Calculated properties

With PBEsol ΔSCF on HSE06 geometries, we obtain for a Si atom (bonded to 1 H at 1.57 Å, 2 O at 1.61 to 1.67 Å and 1 Zr at 2.83 Å; bonded to the added H; 0.2 Å into the amorphous SiO2 from the interface) at an O vacancy with added H (charge -1; 0.3 Å into the amorphous SiO2 from the interface) in a stack of o-Hf0.5Zr0.5O2(100)/a-SiO2 heterostructure (remark: atoms' shifts narrowly missed their lab check; one small model of the interface; the alloy is an ordered stand-in; atoms move off their sites; the frozen core made Si's shifts 12% too large in test molecules) a core-level Si 2p binding-energy shift (relative to the same atom without the defect) of -2.05 eV, an initial-state part of the Si 2p shift (relative to the same atom without the defect) of -1.39 eV and a final-state (screening) part of the Si 2p shift (relative to the same atom without the defect) of -0.66 eV.